Simulation summary

Measurements on MgO (Fm-3m) find a density of 3.58 g/cm³ (periclase, 298 K) and a = 4.212 Å (single crystal). With rVV10, we obtain for MgO [Fm-3m] a density of 3.482 g/cm³, a mean nearest-neighbor separation of 2.126 Å, an a of 4.252 Å and a mean distance d_avg of the 3 nearest atoms from the Mg site of 2.126 Å. When TiCu (amorphous) is measured, the density is 6.25 g/cm³. With GGA-PBEsol, we obtain for TiCu [R-3m] a density of 6.694 g/cm³, a mean nearest-neighbor separation of 2.655 Å, an a of 2.655 Å, a unit-cell parameter c of 13.58 Å and a d_min(Cu–any atom) of 2.655 Å. With rVV10, we obtain for ReMoSSe₃ [#156] a density of 7.479 g/cm³, a mean nearest-neighbor separation of 2.529 Å, an a of 3.310 Å, a unit-cell parameter c of 12.90 Å and a mean distance d_avg of the 6 nearest atoms from the Re site of 2.567 Å. Calculations on NbW₃S₄Se₄ [#156] with PBE+D3(BJ) yield a density of 8.004 g/cm³, a mean nearest-neighbor separation of 2.474 Å, an a of 3.252 Å, a unit-cell parameter c of 24.67 Å and a mean distance d_avg of the 6 nearest atoms from the W site of 2.494 Å.